Computed values

| Formula | Space group | Case | Functional | Remark | Result | measured |
|---|---|---|---|---|---|---|
| ordered In0.6Al0.4P0.6As0.4 | Imm2 | - | HSE06 | - | volume per atom 24.4 A^3/atom | - |
| AlPSiS | P3m1 | - | PBEsol+D3(BJ) | - | me* 0.57 m_e | - |
| Ga2SeS4 | I4/m | - | PBEsol | doubtful: the cell and its end members may not have kept one structure | mixing enthalpy with respect to I4/m Ga2Se5 and I4/m Ga2S5 -62.68 meV per atom | - |
| AgIn2SbTe2 | Cmc21 | - | PBEsol | without LO-TO splitting | maximum zone-center phonon frequency (no LO-TO splitting) 182 1/cm | - |
| SrZnGa2 | Cmcm | - | r2SCAN | - | average DOS within approximately ±0.2 eV of the Fermi level 0.320 states/eV per atom | - |
| Au8Al | C2/m | neutral C in an interstitial position, calculated in a cell of 27 atoms | PBEsol | - | average DOS within approximately ±0.4 eV of the Fermi level 0.314 states/eV per atom | - |
| (001)-oriented MgYGe surface | I4/mmm | 22.7 Å thick layer | HSE06 | - | electron work function 2.96 eV | - |
| IrRh2Co5 | C2221 | - | PET-OMat-S (machine-learned potential) | - | bulk modulus B 96 GPa | - |
| YPo | Fm-3m | (001) surface, 15.6 Å film | TM | - | calculated energy gap 0.00 eV | - |
| CaZn2GaAl | Imm2 | - | r2SCAN | - | cell length a 4.107 angstrom; lattice parameter b 4.114 angstrom; c lattice constant 11.15 angstrom; ρ 4.716 g/cc; mean NN distance 2.644 angstrom; shortest interatomic distance d_min 2.465 angstrom | - |
| HfSnS4 | C2/c | sheet, 2 monolayers | r2SCAN+D3(BJ) | doubtful | harmonic average of the effective mass of holes over crystal directions 0.726 m_e | - |
| Na2CaPbCl6 | R3 | Se substituting for Cl (site 2 of 2), substituted fraction x = 1/18 | SOGGA11 | doubtful: it includes the strain energy of another functional's geometry | substitutional energy 2.97 eV | - |
| PtSnMoS6 | P312 | sheet, 3 layers | HSE12s | - | calculated smallest direct gap 0.334 eV | - |
| Ca3ScCu3Au | I4/mmm | - | PBEsol | - | average DOS within approximately ±0.4 eV of the Fermi level 0.681 states/eV per atom; mixing enthalpy with respect to P4/mmm Ca3ScAu4 and P4/mmm Ca3ScCu4 4.928 meV per atom | - |
| Ir2Ni | Pnma | neutral Ni vacancy, 24-atom cell, Ir-rich | MACE-MPA-0 (machine-learned potential) | - | E_f 1.83 eV | - |
| Ca2LaZn2Ga2 | R-3m | neutral Ga-on-Zn antisite, calculated in a cell of 28 atoms | r2SCAN | - | mean outward relaxation of the nearest neighbours around the defect 0.021 angstrom; largest atomic shift in the host crystal 0.050 angstrom | - |
| MgCoGe | P4/nmm | (100) surface, 9.6 Å film | PBEsol | - | electron work function 4.32 eV | - |
| Sc2S3 | R-3c | - | HSE06 | - | calculated smallest direct gap 2.812 eV | Sc2S3 (Fddd): band gap 2.8 eV |
| (11-20)-oriented CaPdSeO6 surface | P312 | 5.0 Å thick layer | MS-PBEl | - | VBM depth below vacuum 6.58 eV | - |
| Zr6AlTe2 | P31m | neutral native Te interstitial, supercell size: 27 atoms, reference: pure elements | HSE06 | doubtful: it includes the strain energy of another functional's geometry | E_f 3.25 eV | - |
| ordered In0.125Ga0.875N | Pm | Al substituting for Ga (site 2 of 7), substituted fraction x = 1/14 | r2SCAN | - | cell length a 5.587 angstrom; lattice parameter b 3.218 angstrom; c lattice constant 10.50 angstrom; doped-site bond distance d_avg, averaged over the 4 nearest neighbours 1.910 angstrom; lattice volume change on a per-atom basis -0.527 % | - |
| Mg2SiTe4 | I-42m | Sb substituting for Te, 1 in 20 | PBEsol | - | calculated energy gap between occupied and unoccupied states 0.421 eV | - |
| PtNi2Cu3 | R-3m | (0001) surface, 12.5 Å film | r2SCAN+rVV10 | - | electron work function 5.11 eV | - |
| Fe4CoNi15 | P4/mmm | Mn substituting for Fe (site 2 of 2), with 25% manganese | MS-B86bl | - | average DOS within approximately ±0.4 eV of the Fermi level 0.696 states/eV per atom; spin polarization ratio near the Fermi energy -55.60 %; total magnetization of the cell 25.36 μB; largest atomic spin magnetic moment 3.587 μB | - |
| (001)-oriented scheelite LiYF4 surface | - | 5.3 Å thick layer | GW (G0W0 from r2SCAN) | doubtful | calculated energy gap 11.37 eV | bulk LiYF4 (I41/a): band gap 10.48 eV |
| γ-MoC | - | Al substituting for Mo, substituted fraction x = 1/18 | r2SCAN | - | average DOS within approximately ±0.4 eV of the Fermi level 0.305 states/eV per atom | - |
| CaWO4 | I41/a | Mg substituting for W, 1 in 8 | r2SCAN | - | total magnetization of the cell 4 μB; largest atomic spin magnetic moment 0.807 μB | - |
| (11-20)-oriented Co3NiCu3 surface | R3m | 6.2 Å thick layer | r2SCAN | - | surface energy γ 2.19 J/m^2 | - |
| CaSc4Se5 | C2/m | Hf substituting for Sc (site 1 of 2), substituted fraction x = 1/12 | PET-OMAD-S (machine-learned potential) | - | substitutional energy 1.63 eV | - |
| (100)-oriented Y2Ni2Ga surface | Immm | 4.1 Å thick layer | HSE06 | - | average DOS within approximately ±0.2 eV of the Fermi level 0.796 states/eV per atom | - |
| CaGe2P2 | R-3m | Sb substituting for Ge, substituted fraction x = 1/14 | r2SCAN+rVV10 | - | average DOS within approximately ±0.4 eV of the Fermi level 0.184 states/eV per atom | - |
| Ca2In3 | Fdd2 | (100) surface, 5.4 Å film | r2SCAN+rVV10+SOC | - | electron work function 3.46 eV | - |